Within TASK, an O vacancy with added NH near the interface of amorphous Al$_2$O$_3$ on amorphous InGaZnO$_4$ (depth in a-Al$_2$O$_3$ = 0.6 Å, relative to interface 1) (remark: one site in one model; one charge is only metastable; the glass itself may hold the carrier; the passivant doesn't stay bonded at the defect; the same calculation in HSE06 missed its lab check) is found to have an E(+2/+1) − E$_V$, with E$_V$ of amorphous InGaZnO$_4$ of -0.10 eV.
Pbcn-phase HfO$_2$ with Lu and Nb substituting 6.25% and 6.25% of the cations, respectively (fully relaxed Hf$_{28}$Lu$_2$Nb$_2$O$_{64}$ supercell, one special quasi-random structure) was studied in r2SCAN+rVV10, where its mean net Bader charge of Lu equals 2.23 e, its mean net Bader charge of Hf equals 2.74 e, its mean net Bader charge of Nb equals 2.90 e and its mean net Bader charge of O equals -1.36 e.
Within LAK on r2SCAN geometries, an In atom (neighbours O at 2.04, 2.04, 2.12 and 2.15 Å; nearest metal Ga at 2.94 Å; 2.48 Å from the defect) at an O vacancy (charge +2; the missing O was bonded to 2 In and 2 Zn; nearest metals Zn at 2.0 Å, In at 2.2 Å, In at 2.5 Å, Zn at 2.6 Å and Ga at 3.1 Å) in amorphous InGaZnO$_4$ (remark: such values missed their lab check, which had only other elements; a learned potential made the glass; includes a lasting rearrangement of the glass) is found to have a C_Q(¹¹⁵In) of -207 MHz and an electric field gradient asymmetry parameter of 0.84.
Within r²SCAN, In on Mg's site in rutile MgF2 in P42/mnm is found to have an unpaired electron count at charge +1 of 0.0, an unpaired electron count at charge 0 of 1, an unpaired electron count at charge -1 of 0.0 and an on-site magnetic moment of In in the 0 charge state, integrated over the PAW sphere of 0.47 Bohr magnetons.
Si-terminated tetragonal WSi$_2$(112) with one W atom 1.2 Å below the surface replaced by Ru was studied in rev-vdW-DF2, where its height of the ruthenium atom over the uppermost atoms of the pristine surface equals -1.36 Å, its Δr(Ru) relative to the lattice site equals 0.16 Å, its closest ruthenium–silicon contact distance equals 2.46 Å, its Ru Bader charge equals -0.76 e and its greatest distance moved by a host atom equals 0.12 Å.
Within optB88-vdW//rev-vdW-DF2, SiH$_3$ on Rh(211) (remark: the same calculation in rev-vdW-DF2 missed its lab check; a bond is so stretched that an adsorbate may be little more than its pieces; some starts fell apart, so it may be short-lived) is found to have a formation energy with SiH$_4$(g) and H$_2$(g) as reference states of -2.31 eV.
An O atom (bonded to 1 In and 2 Ga; 3.75 Å from the defect) at an O vacancy holding one H (charge +1; as H on metal; the missing O was bonded to 2 In and 1 Ga; nearest metals In at 1.8 Å, In at 2.0 Å, Ga at 2.8 Å, In at 3.6 Å and Ga at 3.7 Å) in In-Ga-O in the amorphous phase (In:Ga at. ratio 1:1) was studied in HSE06 on r2SCAN geometries (remark: such values missed their lab check; a learned potential made the glass; includes a lasting rearrangement of the glass), where its oxygen-17 quadrupolar coupling C_Q equals 3.94 MHz.
La2Ni5B4 in C2/m (r2SCAN structure, axes b < c < a) was studied in r²SCAN, where its constant-mean-free-path ρλ (harmonic mean over the three principal axes) equals 20.4 ×10⁻¹⁶ Ω m².
Within DFT-LDA, polar orthorhombic Hf$_{0.5}$Zr$_{0.5}$O$_2$ (space group 29) with cation-site La at 6.25% and compensating O vacancies on 1.56% of the O sublattice ((111) film, in-plane biaxial strain +2%, a single quasi-random Hf$_{15}$Zr$_{15}$La$_2$O$_{63}$ configuration) (remark: not checked against measurements) is found to have a lattice parameter a of 5.263 Å, a lattice constant b of 5.065 Å and a cell length c of 5.091 Å.
Within RPBE on r2SCAN geometries, dissolved W in NiAl in Pm-3m (rich limits set by the pure elements or spontaneous vacancies, ignoring other compounds) (remark: the same calculation in r2SCAN missed its lab check; this route is in doubt) is found to have a Q (V_Ni mechanism, equilibrium, Ni-rich, from the most stable site) of 4.98 eV and an equilibrium activation energy for diffusion by the Ni vacancy mechanism, relative to its most stable site (Al-rich limit) of 2.43 eV.
the aqueous conversion of [CuF(H2O)5]⁺ (octahedral, doublet) to [CuF(H2O)3]⁺ (square planar, doublet) (balanced by liquid water) was studied in r2SCAN-D4/SMD//B3LYP-D4 with no outer waters (remark: not checked against measurements), where its ΔG⦵ at 25 °C equals 14.2 kJ mol⁻¹.
the gas-phase ligand exchange Ir(acac)(CO)2 + Al(C2H5)3 → Ir(C2H5)(CO)2 + Al(C2H5)2(acac) (acac: acetylacetonate) was studied in transition-state theory with Eckart tunneling on ωB97M-V//ωB97X-D3(BJ) (remark: not checked against measurements; overstated, as the saddle lies below the reactants), where its log₁₀ of the second-order rate constant (cm³ molecule⁻¹ s⁻¹) in the infinite-pressure limit at 100 °C equals -14.9, its log₁₀ of the second-order rate constant (cm³ molecule⁻¹ s⁻¹) in the infinite-pressure limit at 200 °C equals -15.2, its log₁₀ of the second-order rate constant (cm³ molecule⁻¹ s⁻¹) in the infinite-pressure limit at 300 °C equals -15.4 and its log₁₀ of the second-order rate constant (cm³ molecule⁻¹ s⁻¹) in the infinite-pressure limit at 400 °C equals -15.5.
H atom loss from gas-phase SbHF⁻ to give SbF⁻ was studied in ωB97M-V//ωB97X-D3(BJ) (remark: not checked against measurements), where its energy change on dissociation at 0 K equals 2.64 eV.
Within r2SCAN+rVV10, monoclinic (P21/c) Hf0.5Zr0.5O2 with La on 12.5% of the cation sites, Ce on 6.25% of the cation sites and compensating vacancies on 3.12% of the O sites (stress-free, one quasi-random Hf13Zr13La4Ce2O62 cell) is found to have an ε$_r$^S (static, mean) of 20.7, a smallest principal component of the clamped static dielectric tensor of 18.0, an intermediate principal clamped static permittivity ε^S of 21.3 and a largest principal static dielectric constant at fixed strain of 23.0.
Within transition-state theory on r2SCAN+rVV10, the reaction Hf(NMe2)4 → HfC8H24N4(H)* (in which the surface's O-H bond parts, with what it took from the surface in brackets; Hf(NMe2)4 = tetrakis(dimethylamido)hafnium) at a full inhibitor layer of benzenethiol (bound by PhSH + OH* → C6H5S* + H2O; 4.2 per nm²), less one molecule per cell, on a-HfO$_2$ (6.7 OH/nm²) (10 Pa gas pressure, 1.19 nm² cell) (remark: not checked against measurements; an unconfirmed saddle; one patch of a glass that a learned potential made; with estimated vibrations) is found to have a log10 of the forward prefactor in s⁻¹ at 250 °C, with the adsorbed state as the initial state of 9.2 and a log10 of the rate constant from the adsorbed state in s⁻¹ at 250 °C of 9.3.
Nitrogen interstitial at an edge dislocation with Burgers vector b = 1/2⟨110⟩ in nickel in Fm$\bar{3}$m (b = 1/2⟨110⟩, ξ ∥ ⟨112⟩, (111) glide plane, defect repeated periodically every 8.7 Å along the line) was studied in RPBE, where its d$_{NN}$(N) in the bulk equals 1.85 Å, its Löwdin charge of N in the bulk equals -0.92 e and its local magnetic moment of N in the bulk host (Hirshfeld partitioning) equals 0.01 Bohr magnetons.
a freestanding Hf$_{0.5}$Zr$_{0.5}$O$_2$ membrane with (101) faces and 8 cation layers, derived from the polar oIII polymorph (Pca2_1) (P ∥ c, alt. Hf/Zr planes, O swapped for NH on both sides, 1 per side per 37 Å²) was studied in r2SCAN+rVV10 (remark: not checked against measurements), where its mean metal–ligand bond distance ⟨d⟩ in metal layer 1 numbered from the positive polar face equals 2.072 Å, its mean metal–ligand bond distance ⟨d⟩ in metal layer 2 numbered from the positive polar face equals 2.138 Å, its mean metal–ligand bond distance ⟨d⟩ in metal layer 3 numbered from the positive polar face equals 2.131 Å, its mean metal–ligand bond distance ⟨d⟩ in metal layer 4 numbered from the positive polar face equals 2.128 Å, its mean metal–ligand bond distance ⟨d⟩ in metal layer 5 numbered from the positive polar face equals 2.128 Å and its mean metal–ligand bond distance ⟨d⟩ in metal layer 6 numbered from the positive polar face equals 2.137 Å.
Within CCSD(T)//ωB97X-D3(BJ), the gas-phase EI fragmentation pathway Ir(NH$_2$)$_2$ + e⁻ → [Ir(NH$_2$)]⁺ + NH$_2$ + 2e⁻ (remark: not checked against measurements) is found to have a thermochemical threshold at 0 K of 11.85 eV.
the gas-phase reaction IrCp(CO)(CNMe) → IrCp(CO) + CNMe (CNMe: methyl isocyanide) was studied in PBE0-D3(BJ) (remark: not checked against measurements; a ground state's spin is unsure), where its bond dissociation enthalpy at 298 K equals 296.1 kJ mol⁻¹ and its reaction entropy ΔS$_r$ (298 K, 1 bar) equals 161 J/(mol K).
Within harmonic transition-state theory on optB88-vdW//rev-vdW-DF2, SiHCH$_3$(ads) → CH$_3$(ads) + SiH(ads) on Ru(0001) (remark: the same calculation in rev-vdW-DF2 missed its lab check on barriers; a bond is so stretched that an adsorbate may be little more than its pieces; the barrier may be far too high, as the path may not begin at the reactant's lowest pose) is found to have a log10 k$_{fwd}$ (s⁻¹) at 200 °C of 0.9, a log10 k$_{fwd}$ (s⁻¹) at 300 °C of 2.9 and a log10 k$_{fwd}$ (s⁻¹) at 400 °C of 4.3.
Within B2GP-PLYP-D3(BJ)//ωB97X-D3(BJ), gaseous Rh(NH2)2 (name: diamidorhodium) (remark: not checked against measurements) is found to have an EA (vertical) of 1.22 eV.
Co on Si's site in diamond cubic Si in Fd-3m (neutral, 1 unpaired electron) was studied in r²SCAN (remark: rough, as its electronic state depends on the k-points), where its on-site IFC of Co (softest axis) equals 12.0 eV/Å², its on-site force constant of Co along the intermediate principal axis equals 12.0 eV/Å² and its largest eigenvalue of the on-site force-constant matrix of Co equals 15.0 eV/Å².
the bcc Mo(110) / Y-terminated CrB-type YSi(010) junction (stack order bottom → top, 14:6 coincidence-lattice match, strained by at most 1.2%, twist angle 6° between consecutive crystals' close-packed rows) was studied in GGA-PBEsol (remark: the same calculation in r2SCAN missed its lab check; an idealized interface), where its work of adhesion between bottom Mo and top YSi equals 2.34 J/m2.
Hydridodimethylaluminium adsorbed on amorphous Si$_3$N$_4$ surface with 4.3 NH$_2$ nm⁻² and 4.3 NH nm⁻² (supercell area of 1.16 nm²) was studied in optB88-vdW//r2SCAN+rVV10 (remark: not checked against measurements; one patch of a glass that a learned potential made; the slab has a lower form), where its molecular adsorption energy, E(surface + molecule) − E(surface) − E(molecule) equals -1.84 eV.
Within optB88-vdW//r2SCAN+rVV10, HCOOH adsorbed on a-Al$_2$O$_3$ (7.2 OH/nm²) (supercell area of 1.11 nm²) (remark: not checked against measurements; includes a surface proton's move; one patch of a glass that a learned potential made; the slab has a lower form) is found to have a molecular adsorption energy, E(surface + molecule) − E(surface) − E(molecule) of -1.24 eV.
The reaction N-H* + Ru(PhEt)(Et-chd) → N-Ru(PhEt)(Et-chd·H)* (Ru(PhEt)(Et-chd) = (1-ethyl-1,4-cyclohexadiene)(ethylbenzene)ruthenium) on AlN(0001) with 0.75 ML NH$_2$ + 0.25 ML NH$_3$ on the surface Al atoms (supercell area of 1.00 nm²) was studied in HSE06-D3(BJ)//r2SCAN+rVV10 (remark: not checked against measurements; includes a surface proton's move; the polar slab has an unscreened field), where its final-state energy with products adsorbed, relative to reactants at infinite separation equals 1.64 eV.
the gas-phase dissociative electron attachment e⁻ + RuOI → RuI + O⁻ was studied in ωB97M-V//ωB97X-D3(BJ) (remark: not checked against measurements; unsure, as CCSD(T) disagrees; a ground state's spin is unsure), where its thermochemical threshold at 0 K equals 2.92 eV.
the gas-phase reaction ZnMe(NHEt) → ZnHMe + HN=CHMe was studied in ωB97M(2)//PBE0-D3(BJ) (remark: not checked against measurements), where its single-step enthalpy barrier at 298 K equals 170.6 kJ mol⁻¹.
An inhibitor layer of trichloro(propyl)silane (bound by Si(nPr)Cl3 → SiC3H7* + 3 Cl*) on clean (110) surface of tungsten (supercell area of 1.48 nm²) was studied in optB88-vdW//r2SCAN+rVV10 (remark: r2SCAN+rVV10 missed its lab check on layers' densities and losses), where its reaction energy per molecule for raising the grafting density from 0 to 0.7 nm⁻² equals -4.84 eV, its reaction energy per molecule for raising the grafting density from 0.7 to 1.3 nm⁻² equals -4.59 eV and its reaction energy per molecule for raising the grafting density from 1.3 to 2 nm⁻² equals -3.28 eV.
the reaction Ta(NH)Br* → Ta(NH)* + Br* on N-terminated ε-TaN(10-11) was studied in harmonic transition-state theory on r2SCAN+rVV10//rev-vdW-DF2 (remark: the same calculation in rev-vdW-DF2 missed its lab check on barriers), where its log10 k$_{fwd}$ (s⁻¹) at 200 °C equals 7.1, its log10 k$_{fwd}$ (s⁻¹) at 300 °C equals 8.0, its log10 k$_{fwd}$ (s⁻¹) at 400 °C equals 8.7 and its lg(k$_{rev}$/s⁻¹) at 300 °C, site-normalised, unit coverages equals 10.0.
A surface Ir atom (bonded to 9 Ir, and to F of the adsorbate; level with the adsorbate-free surface's top heavy atom; one of 3 alike) beside intact adsorbed MoF6 on bare Ir(111) (coverage 0.98 per nm²) was studied in r2SCAN+rVV10 (remark: partly dissociated, with a bond stretched by over 18%), where its shortest Ir-Ir bond distance equals 2.66 Å, its longest Ir-Ir bond distance equals 2.76 Å and its Ir–F(ads) bond length equals 2.10 Å.
Within LAK on r2SCAN geometries, an O atom (bonded to 1 In and 2 Ga; 2.04 Å from the defect) at interstitial H (charge +1; as a hydroxyl; nearest metals Ga at 2.5 Å, In at 2.7 Å, Zn at 2.7 Å, In at 2.9 Å and Ga at 2.9 Å) in amorphous InGaZnO_x (In/Ga/Zn molar ratio 1/2/1) (remark: such values missed their lab check; a learned potential made the glass) is found to have an oxygen-17 quadrupolar coupling C_Q of 3.28 MHz.